Within HSE06 ΔSCF on r2SCAN+rVV10 geometries, a surface Zn atom (bonded to 3 O, and to O of the adsorbate; 1.5 Å below the adsorbate-free surface's top heavy atom) beside the adsorbed product of the step O-Sn(iPr)(NMe2)2* + H2O → O-Sn(iPr)(NMe2)(OH)* + HNMe2 (earlier: Sn(iPr)(NMe2)3 binds at O-H and loses NMe2 as HNMe2) on hydroxylated wurtzite ZnO(0001), with 5.6 bridging OH per nm² (coverage 0.92 per nm²) (remark: its lab check passed, but had no case like this; the slab has an unscreened polarization field; the slab's own field lowers the top's lines by roughly 0.2 eV against the substrate's; its calibration, in a metal, may not carry over; the product may have lower forms) is found to have a binding energy Eb of the zinc 2p3/2 level with respect to the vacuum level of the surface without adsorbates (calibrated to one measured line) of 1024.00 eV.